First-principles data

At the HSE06 on r2SCAN geometries level, beryllium-doped cubic BN (space group F-43m), 6.25% B-site substitution, 5.3×10²¹ cm⁻³ (periodic array of neutral dopants, at the undoped r2SCAN lattice, no spin-orbit coupling) (remark: this method missed its lab check) shows an optical m* for p-type carriers of 0.752 m₀ and a bare free-carrier plasmon energy of 3.12 eV.